Simulation summary

Task: estimate the GGA-PBEsol result for the 180° DW on (110) in o-Hf0.75Zr0.25O2 (Pca21) (with the tetragonal pattern kept and the polar layers in register, cations ordered with one Zr in each 12-atom cell) (remark: not checked against measurements).
Answer: wall energy 341 mJ/m², barrier for the whole wall to move one step (with oxygen staying in its cation tetrahedron) 64.6 mJ/m² and change in polarization across the wall (with oxygen staying in its cation tetrahedron) 108.8 μC/cm²

Task: estimate the r²SCAN+rVV10 result for the 180° DW on (010) in o-HfO2 (Pca21) (with the tetragonal pattern reversed and the polar layers shifted by half a cell, at +2% biaxial strain across the polar axis) (remark: not checked against measurements).
Answer: wall energy 329.4 mJ/m², change in polarization across the wall (with oxygen staying in its cation tetrahedron) 93.4 μC/cm² and expansion across the wall 4 pm

Q: What does HSE06 on r²SCAN+rVV10 geometries give for R3c-LiNbO3, 180° wall on (10-10) (the X wall, at -1% biaxial strain across the polar axis) (remark: not checked against measurements; the cell's two walls differ)?
A: The wall energy is 204 mJ/m² and the barrier for the whole wall to move one step is 20.2 mJ/m².

Task: estimate the HSE06 on r²SCAN+rVV10 geometries result for the 180° domain wall on (10-10) in wurtzite Al0.583Lu0.417N (the zigzag inversion boundary IDB*, one random arrangement of 216 sites) (remark: not checked against measurements).
Answer: wall energy 161 mJ/m² and mean barrier for the wall to move one step, held flat 283 mJ/m²

Task: estimate the LDA on r²SCAN+rVV10 geometries result for the 180° domain boundary on (10-10) in wurtzite InN (the zigzag inversion boundary IDB*) (remark: not checked against measurements; one structure has almost no gap).
Answer: wall energy 226.7 mJ/m² and barrier for the whole wall to move one step 377.3 mJ/m²

Task: estimate the r²SCAN result for the 180° domain boundary on (11-20) in wurtzite AlN (the armchair inversion boundary, at -4% biaxial strain across the polar axis) (remark: not checked against measurements).
Answer: wall energy 340.9 mJ/m², barrier for the whole wall to move one step 458.1 mJ/m² and change in polarization across the wall 309.0 μC/cm²

Task: estimate the r²SCAN+rVV10 result for the 180° DW on (010) in o-ZrO2 (Pca21) (with the tetragonal pattern reversed and the polar layers shifted by half a cell, at +1% biaxial strain across the polar axis) (remark: not checked against measurements).
Answer: wall energy 247.1 mJ/m², barrier for the whole wall to move one step (with oxygen staying in its cation tetrahedron) 382.1 mJ/m², change in polarization across the wall (with oxygen staying in its cation tetrahedron) 99.8 μC/cm² and expansion across the wall 4 pm

Q: What does LDA on r²SCAN+rVV10 geometries give for the 180° domain boundary on (21-30) in wurtzite Al0.500Sc0.500N (an IDB* with a kink every 2½ cells, whose step moves those kinks, one random arrangement of 216 sites) (remark: not checked against measurements)?
A: The wall energy is 154 mJ/m².